Computed values

| Crystal | Theory | Remark | Result |
|---|---|---|---|
| YRh2 contact to AlN(000-1) | r²SCAN | - | interfacial energy 1.62 J/m^2 |
| film of ZnAs2(100) [P21/c] on SbI3(01-12) [R-3] | r²SCAN+rVV10 | - | work of separation W_sep 0.53 J/m^2; shortest nearest-neighbor distance across the interface 2.74 Å; interface dipole (ID) -0.31 eV |
| film of PbZrO3(001) [Pbam] (distorted by relaxation) on VN(100) [Fm-3m] | r²SCAN+rVV10 | this method missed its lab check | electronic contribution to the film's out-of-plane dielectric constant 5.73 |
| Cmcm FeAl6(111) on C2/c ZnSiO3(010) | r²SCAN+rVV10 | - | shortest nearest-neighbor distance across the interface 1.84 Å; interface dipole (ID) -0.14 eV |
| β-Al1.5Ga0.5O3/β-Al1.25In0.25Ga0.5O3 on β-Al1.25In0.25Ga0.5O3(010) | a dielectric-dependent hybrid+SOC | - | conduction band lineup (second layer measured from the first layer) -0.774 eV; theoretical Eg(first layer) 6.802 eV; theoretical Eg(second layer) 6.031 eV |
| interface of Al0.5625Ga0.4375N with GaN on a (0001) AlN substrate | HSE06+SOC | - | conduction band lineup (second layer measured from the first layer) -0.690 eV; theoretical Eg(first layer) 4.539 eV; theoretical Eg(second layer) 3.325 eV |
| film of BaBr2(101) [Pnma] on HfO2(10-1) [P21/c] | r²SCAN+rVV10 | - | work of separation W_sep 0.74 J/m^2; shortest nearest-neighbor distance across the interface 2.60 Å; interface dipole (ID) 0.39 eV |
| largely disordered Al3Ru on amorphous HfO2 with 2 O/nm² between them | r²SCAN | a learned potential made the glass | work function Φ of the detached electrode 4.492 eV; unrelaxed interfacial separation energy per unit area 3.238 J/m^2 |
| GaAs/Al0.75Ga0.25As0.75P0.25 on GaAs(001) | HSE06+SOC | - | conduction band lineup (second layer measured from the first layer) 0.096 eV; valence band lineup (first layer measured from the second layer) 0.519 eV; theoretical Eg(first layer) 1.304 eV; theoretical Eg(second layer) 1.919 eV |
| interface of In0.5625Ga0.4375As0.5P0.5 with In0.6875Al0.3125As0.5625P0.4375 on a (001) InP substrate | HSE06+SOC | - | conduction band lineup (second layer measured from the first layer) 0.248 eV; valence band lineup (first layer measured from the second layer) 0.148 eV; theoretical Eg(first layer) 1.000 eV; theoretical Eg(second layer) 1.395 eV |
| largely disordered CdPt on amorphous HfSiO4 with 7 O/nm² between them | r²SCAN with HSE06 band edges | a learned potential made the glass; doubtful | Schottky barrier Φp 2.984 eV |
| ZnTe(110) [F-43m]/CuInSe2(110) [I-42d] junction | r²SCAN+rVV10 with dielectric-dependent hybrid r²SCAN band edges | this method missed its lab check | conduction band lineup (film measured from the substrate) 1.45 eV |
| film of ZrSiO4(110) [I41/amd] on SnO2(101) [P42/mnm] | r²SCAN+rVV10 | - | work of separation W_sep 1.71 J/m^2; shortest nearest-neighbor distance across the interface 1.76 Å; interface dipole (ID) 0.55 eV |
| Cd0.9375Mg0.0625S/MgSe on InP(001) | HSE06+SOC | - | conduction band lineup (second layer measured from the first layer) 1.143 eV; valence band lineup (first layer measured from the second layer) 0.178 eV; theoretical Eg(first layer) 2.203 eV; theoretical Eg(second layer) 3.524 eV |
| Pt2Si contact to β-Ga2O3(100) | r²SCAN | - | interfacial energy 0.40 J/m^2 |
| crystalline NbVC2 in contact with Al2O3, with 2 interfacial O atoms per nm² | r²SCAN | a learned potential made the glass | work function Φ of the detached electrode 5.138 eV; unrelaxed interfacial separation energy per unit area 1.781 J/m^2 |